Ba<sub>2</sub>GaBi<sub>5</sub> (space group #107), Al-for-Ga substitution, 1-in-4 replacement | PBEsol (remark: doubtful) | density of states within about 0.4 eV of the Fermi energy 0.510 states/eV per atom
PdAu<sub>6</sub> (space group #123) | optPBE-vdW | density of states within about 0.4 eV of the Fermi energy 0.282 states/eV per atom
Co<sub>9</sub>Se<sub>8</sub> (space group #139), neutral Se vacancy (4-fold site), supercell of 34 atoms | OFR2 | density of states within about 0.4 eV of the Fermi energy 0.658 states/eV per atom | electron spin polarization in an energy window around E<sub>F</sub> -7.33 % | M<sub>tot</sub> per cell 2.636 μB | maximum spin magnetic moment on a single atom 1.485 μB
Ti<sub>2</sub>MoAl (space group #123) | HSE06 | density of states within about 0.4 eV of the Fermi energy 0.487 states/eV per atom